Simulation summary

## Ga4AlNAs4 [R3m]
GGA-PBE results
mean atomic volume: 22 Å³ per atom

## hexagonal Si$_2$CGe [P$\bar{6}$m2], at p = 3 GPa
GFN1-xTB (tight binding) results
mean atomic volume: 22 Å³ per atom